Simulation summary

Zr₄ZnCdO [P1̄]; SOGGA (remark: doubtful: it includes the strain energy of another functional's geometry); formation energy: -0.90 eV per atom
Bi₄As₂O₃ [P3̄m1]; r²SCAN+D3(BJ); formation energy: -0.46 eV per atom
Sr₃Mg₂Ag₂As₄ [P3̄m1]; BEEF-vdW; formation energy: -0.86 eV per atom
Au₇Al [Fm3̄m]; PET-OMat-S (machine-learned potential); formation energy: -0.11 eV per atom
ordered Sc₀.₂Al₀.₈N [Immm]; DFT (PBEsol); formation energy: -1.47 eV per atom
SnAlF5 [Immm]; DFT (PBEsol); formation energy: -2.92 eV per atom
Ta₂P₂SO [P1̄]; BEEF-vdW (remark: doubtful: it includes the strain energy of another functional's geometry); formation energy: -0.98 eV per atom
vanadium hemicarbide [I4/mcm]; DFT (PBEsol); formation energy: -0.41 eV per atom; vs measured: V2C (phase not stated): formation enthalpy = -147.4 kJ/mol
Cs₃RbK₂As₂ [P3m1]; r2SCAN meta-GGA; formation energy: -0.44 eV per atom
TaCo₃ [Pmmn]; HSE06 hybrid DFT; formation energy: -0.10 eV per atom
Ti6P3Se4S2 [C2/m]; PET-OMat-S (machine-learned potential) (remark: doubtful: it includes the strain energy of another functional's geometry); formation energy: -1.18 eV per atom
CsPb₂F₅ [I4/mmm]; r²SCAN+rVV10; formation energy: -2.70 eV per atom